r2SCAN+SOC gives electrons in the conduction band of Cd₂SnSiP₄ (I-4) a Seebeck coefficient at 900 K (doping 1e+18 per cm³) of -584 μV/K, a Seebeck coefficient at 900 K (doping 1e+19 per cm³) of -392 μV/K, a Seebeck coefficient at 900 K (doping 1e+20 per cm³) of -231 μV/K and a Seebeck coefficient at 900 K (doping 1e+21 per cm³) of -116 μV/K.

r2SCAN gives Mg₂InNbN₄ (Pmn2₁) a highest polar longitudinal frequency of 806 cm-1.

PBEsol+U predicts that Ba₂Cu₃F₁₂ (P-1) has an electronic permittivity of 3.70, an ionic permittivity of 6.46, a refractive index of 1.92, a birefringence of 0.092, a reflectance below the gap of 0.100 and an electronic polarisability of 25.3 Å³ per formula unit.

r2SCAN+rVV10 predicts that stannite Cu₂HgSiTe₄ has a highest mode slope of 8.2 cm-1/GPa, a highest mode Gruneisen parameter of 1.32, a least Gruneisen parameter of modes from 50 cm-1 of -0.2 and a bulk modulus of 57 GPa.

r2SCAN gives BiO2 (C2/c) a Frohlich coupling (hole) of 3.4 and a Frohlich coupling (electron) of 1.8.

r2SCAN+SOC gives Sr₄Bi₆O₁₉ (I23) (remark: The undoped crystal's own electrons and holes change the coefficient by 10 μV/K or more up to 10¹⁹ per cm³ at 600 K and up to 10²⁰ at 900 K, and the second set's often at heavier doping and lower temperature too. Those values, of which some even have their sign reversed, hang on the gap, and on giving electrons and holes the same relaxation time. r2SCAN usually makes a gap too narrow. HSE06 gives these bands a gap of 1.57 eV; The holes are so heavy that they may hop rather than move in bands, which the calculation assumes) a undoped Seebeck coefficient (600 K) of -566 μV/K and a undoped Seebeck coefficient (900 K) of -386 μV/K.

r2SCAN gives Na₅Co₂S₄Br (I4mm) a magnetic moment of 0.00 μB/atom.

HSE06+SOC predicts that electrons in the conduction band of Cu₂ZnSiTe₂Se₂ (C2) has a Seebeck coefficient at 600 K (doping 1e+18 per cm³) of -456 μV/K, a Seebeck coefficient at 600 K (doping 1e+19 per cm³) of -272 μV/K and a Seebeck coefficient at 600 K (doping 1e+20 per cm³) of -125 μV/K.